When the reaction ScCp2Cl* → ScCp2* + Cl* on Al/Sc-terminated Al3Sc(111) precovered with 2.5 (Cp) per nm² (2.03 nm² cell) is calculated with harmonic transition-state theory on rev-vdW-DF2 (remark: this method missed its lab check on clean surfaces' barriers; an adsorbed state may be short-lived; the surface itself rearranges; may be too fast, as any rise to the separated fragments isn't counted), the 200 °C forward rate constant, log10(k/s⁻¹) is 3.2, the 300 °C forward rate constant, log10(k/s⁻¹) is 4.7 and the 400 °C forward rate constant, log10(k/s⁻¹) is 5.8.
We ran r²SCAN molecular dynamics on the Mo PKA in molybdenum disulfide (2H polytype, bonded to 6 S, 150-atom cell at 0 K, at r2SCAN+rVV10's lattice, kicked about 3° off [-1010], 38° from pointing at a bonded neighbour, on a line that passes 1.5 Å from the S atom 1.9 Å ahead, one trajectory after a recoil of 42.8 eV) and found that its instantaneous KE of the primary recoil (t = 69.65 fs) is 1.79 eV, its instantaneous KE of the primary recoil (t = 102.13 fs) is 1.47 eV, its instantaneous KE of the primary recoil (t = 153.04 fs) is 0.21 eV, its instantaneous KE of the primary recoil (t = 228.46 fs) is 0.66 eV, its instantaneous KE of the primary recoil (t = 340.56 fs) is 0.19 eV and its instantaneous KE of the primary recoil (t = 512.82 fs) is 0.25 eV.